{"compound": "an extra Ta atom in amorphous Ni50Ta50", "system": "relaxed from the largest voids, mean over sites", "method": "PBEsol on r²SCAN geometries", "remark": "not checked against measurements; a learned potential made the glass", "E_sol (ref. bulk Ta) [eV]": 1.19}